compound & system & method & remark & vertical distance between the nearest atomic planes of adjacent layers [angstrom] & wavenumber of the rigid-layer shear mode [cm-1] & rigid-layer breathing mode frequency [cm-1] \\
\hline
bilayer of GaSe-type GaInS2 (S-Ga-In-S from the bottom) on GaSe-type GaInS2 (S-In-Ga-S from the bottom) in AbbA BaaB stacking & site order: bottom to top, uppercase = anion & rev-vdW-DF2 & not checked against measurements & 3.110 & 14.6 & 28.6 \\